DFT results

ZnIn2SnO6 (space group R3) was studied in HSE, where its calculated smallest direct gap equals 3.00 eV and its calculated band gap including spin-orbit coupling equals 2.97 eV. WO2F2 (space group Pmc2_1) was studied in HSE06+D3, where its calculated smallest direct gap equals 4.95 eV, its calculated band gap including spin-orbit coupling equals 3.92 eV, its mass per unit volume equals 4.46 g/cm^3 and its energy relative to competing phases equals 54 meV/atom.